Computed values

C3H3BrN2S3 (space group P21/m), -1.5% biaxial strain in the (001) plane by r²SCAN+rVV10 (remark: doubtful) => CBM effective mass 3.37 m0
NaYbO2 (space group R-3m, no. 166) by hybrid DFT (HSE06) => CBM effective mass 0.39 m0
MgCdCoAs2O8 (space group P1), +1.6% biaxial strain in the (001) plane by DFT (r2SCAN) (remark: doubtful: the result may have an error that comes from the set-up or the analysis) => CBM effective mass 0.46 m0
In2AlAs3 (space group Cm, no. 8) by DFT (PBEsol) => CBM effective mass 0.03 m0
Ba3As2S8 (space group P-3m1, no. 164), (0001) in-plane biaxial strain of +1.5%, no out-of-plane cell relaxation by DFT (PBEsol) => CBM effective mass 0.37 m0
chalcopyrite CuGaS2 (space group I-42d), -0.75% uniaxial strain along [100] by DFT (PBEsol) => CBM effective mass 0.13 m0; vs observed: unstrained CuGaS2 (I-42d): electron mass 0.13 m_e (phase-shift-difference)
BaIn2O4 (space group R-3m) by SCAN+rVV10 => CBM effective mass 0.40 m0
NaAgI6 (space group P-1), +1.5% biaxial strain in the (001) plane by MS-PBEl => CBM effective mass 1.30 m0
Mg5HgS4Se2 (space group P3m1, no. 156), -4.5% biaxial strain parallel to (11-20) by MGGAC => CBM effective mass 0.31 m0
Ba3SrGe2O8 (space group Amm2, no. 38) by DFT (PBEsol) => CBM effective mass 0.42 m0
krypton (space group Fm-3m, no. 225), at 8 gigapascals by rVV10 => CBM effective mass 0.33 m0; vs observed: Kr (solid, Fm-3m) at ambient pressure: electron mass 0.5 m_e (from Wannier series of methyl iodide impurity, impurity absorption spectra)
carbon monoxide (space group Pnma, no. 62), at 0.5 gigapascals by rev-vdW-DF2 => CBM effective mass 1.35 m0
C12Cl8N4Se2 (space group C2/m, no. 12) by r²SCAN+D4 (remark: doubtful: the gap is so narrow that the bands may be inverted) => CBM effective mass 8.03 m0
SnSi5N8 (space group Pm, no. 6), under +2.25% shear between [010] and [001] by DFT (PBEsol) => CBM effective mass 0.51 m0
Mg2ScBiO6 (space group R3) by DFT (r2SCAN) => CBM effective mass 0.57 m0
ZrSn2S4Se2 (space group Cm, no. 8), +2.4% [010] uniaxial strain, lateral dimensions fixed by rev-vdW-DF2 => CBM effective mass 0.51 m0
CaBaP2Te3Se3 (space group P1) by GLLB-SC => CBM effective mass 0.73 m0
CaMgPb2P4 (space group I-4, no. 82) by hybrid DFT (HSE06) => CBM effective mass 0.16 m0
Si3Ge5O16 (space group P1) by PBEsol+D3 => CBM effective mass 0.44 m0
RbCrS2O8 (space group P-3) by hybrid DFT (HSE06) (remark: doubtful) => CBM effective mass 7.23 m0
MgNbVO6 (space group Cm) by DFT (r2SCAN) (remark: doubtful) => CBM effective mass 2.33 m0
GaNbO4 (space group Pnc2) by mBEEF (remark: doubtful) => CBM effective mass 2.75 m0
double perovskite Cs2NaYbCl6, (001) in-plane biaxial strain of +2.4%, no out-of-plane cell relaxation by hybrid DFT (HSE06) => CBM effective mass 0.39 m0
Pb2Te3 (space group C2/c, no. 15) by DFT (r2SCAN) (remark: doubtful) => CBM effective mass 0.23 m0
Na2SiMoN4 (space group I-4, no. 82), +1.5% biaxial strain parallel to (001) by HISS => CBM effective mass 1.04 m0
Tl2LiAlH6 (space group Fm-3m) by hybrid DFT (HSE06) => CBM effective mass 0.27 m0
CH6N4O4 (space group P21/c), at 2 GPa by PBEsol+D3 (remark: doubtful) => CBM effective mass 3.88 m0
Cu2SiSe3 (space group Cc), -2.4% biaxial strain in the (010) plane by LDA+U => CBM effective mass 0.10 m0
C16H11IO (space group P1, no. 1) by HSE06+D3(BJ) (remark: doubtful) => CBM effective mass 4.73 m0
B8P6SbAs (space group Amm2, no. 38), -3.6% axial strain in the [001] direction by hybrid DFT (HSE06) => CBM effective mass 0.29 m0
Al4ZrGeO10 (space group Amm2, no. 38) by TASK => CBM effective mass 0.82 m0
CH3GeNO (space group Pnma), at 4 GPa by TASK => CBM effective mass 1.22 m0